ZnPt2O5 (space group C2/m, No. 12) / HSE06 / calculated energy gap 2.52 eV
Y2Si7O2 (space group R-3m, No. 166) / HSE06 / calculated energy gap 0.99 eV
KRhTe2 (space group R-3m, No. 166) / HSE06 / calculated energy gap 1.01 eV
Al3Sb4 (space group R3m, No. 160) / r2SCAN+rVV10 / calculated energy gap 0.73 eV
AgScTe2 (space group R-3m) / HSE06 / calculated energy gap 1.03 eV
RaBaCe2As4 (space group Imma) / HSE06 / calculated energy gap 0.94 eV
ordered Mg0.5Cd0.5Te (space group R3m, No. 160) / G0W0 with spin-orbit coupling / calculated energy gap 2.40 eV
Y4BiPdSe3 (space group R3m, No. 160) / r2SCAN+rVV10 / calculated energy gap 0.00 eV
ordered Mg0.5Cd0.5Sb2 (space group C2, No. 5) / r2SCAN+rVV10 / calculated energy gap 0.80 eV
OsZn5 (space group Immm, No. 71) / PBEsol / calculated energy gap 0.00 eV
gallium(II) oxide (space group P42/m, No. 84) / HSE06 / calculated energy gap 3.44 eV
In5SnSb3Te (space group P1, No. 1) / HSE06 / calculated energy gap 0.31 eV
Th2Hf2P2O5 (space group I4/mmm) / HSE06 / calculated energy gap 0.64 eV
Nb5Be2Si (space group I4/mcm, No. 140) / PBEsol / calculated energy gap 0.00 eV
BiTiVO6 (space group P21212, No. 18) / DD-r2SCANH with spin-orbit coupling / calculated energy gap 3.90 eV
K3TlZn2Si2Te8 (space group P222) / HSE06 / calculated energy gap 1.87 eV
Al2Ti3Si2O13 (space group P312, No. 149) / DD-RSH-CAM / calculated energy gap 6.09 eV
LiO2 (space group Cmc21) / r2SCAN / calculated energy gap 0.00 eV
Tl3VSe4 (space group I-43m) / HSE06 / calculated energy gap 2.38 eV
InAl4BiSb4 (space group P3m1, No. 156) / r2SCANh / calculated energy gap 0.64 eV
Lu2SnC (space group R-3m, No. 166) / PBEsol / calculated energy gap 0.00 eV
ZnAl2GeN4 (space group I-42m) / HSE06 / calculated energy gap 4.25 eV
Cu2ZnGeTeS3 (space group Cm, No. 8) / HSE06 / calculated energy gap 1.22 eV
Cu2HgSiTe4 (space group I-42m, No. 121) / HSE06+D3 / calculated energy gap 0.95 eV